C18H10Ca2CuO14 (space group P-1); r²SCAN+rVV10; magnetic moment 0.02 μ_B/atom
SrFe$_2$Rh$_3$ (space group P6/mmm); r2SCAN meta-GGA; magnetic moment 1.33 μ_B/atom
Ce$_2$AlGe$_6$ (space group C2/m); r2SCAN meta-GGA; magnetic moment 0.00 μ_B/atom
trigonal Li₂UF₆ (space group P3̄1m); r²SCAN+U; magnetic moment 0.22 μ_B/atom
NaVSi2O6 (space group C2/c); r²SCAN+U; magnetic moment 0.00 μ_B/atom
EuAuSn (space group Imm2); r2SCAN meta-GGA; magnetic moment 0.00 μ_B/atom
Rb$_2$Pu$_2$O$_7$ (space group Imma); r2SCAN meta-GGA; magnetic moment 0.27 μ_B/atom
Sc$_2$CoB$_6$ (space group Pbam); r2SCAN meta-GGA; magnetic moment 0.12 μ_B/atom
Co2NiPtAl4 (space group R-3m); r2SCAN meta-GGA; magnetic moment 0.30 μ_B/atom
CsU(AsO4)2 (space group P-3m1); r²SCAN+U; magnetic moment 0.00 μ_B/atom
Ti$_{10}$GaSb$_5$ (space group I422); r2SCAN meta-GGA; magnetic moment 0.05 μ_B/atom
Li$_2$CaPuF$_8$ (space group I-4); r²SCAN+U; magnetic moment 0.33 μ_B/atom
Cs$_6$Cr$_2$O$_7$ (space group P2$_1$/c); r²SCAN+U; magnetic moment 0.00 μ_B/atom
SrCu$_2$F$_{11}$ (space group I4/mcm); r2SCAN meta-GGA; magnetic moment 0.00 μ_B/atom
HfTiAu$_6$ (space group Pmm2); r2SCAN meta-GGA; magnetic moment 0.05 μ_B/atom
Mg$_2$VRh$_5$B$_2$ (space group P4/mbm); r2SCAN meta-GGA; magnetic moment 0.00 μ_B/atom
Zr3Ti2In3 (space group P63/mcm); r2SCAN meta-GGA; magnetic moment 0.24 μ_B/atom
Y$_4$CuIn$_3$ (space group P4/mmm); r2SCAN meta-GGA; magnetic moment 0.00 μ_B/atom
PuNi$_4$Au (space group F-43m); r2SCAN meta-GGA; magnetic moment 0.54 μ_B/atom
Cr$_3$Ta$_8$O$_{24}$ (space group Imm2); r²SCAN+U; magnetic moment 0.29 μ_B/atom
CuZn$_4$(TeO$_3$)$_4$Cl$_2$ (space group P-1); r2SCAN meta-GGA; magnetic moment 0.00 μ_B/atom
Eu$_2$BiS$_4$ (space group Pnma); r2SCAN meta-GGA; magnetic moment 1.86 μ_B/atom
GeNb$_3$(PO$_4$)$_6$ (space group R3); r2SCAN meta-GGA; magnetic moment 0.03 μ_B/atom
RbCuPdF5 (space group Pnma); r²SCAN+U; magnetic moment 0.00 μ_B/atom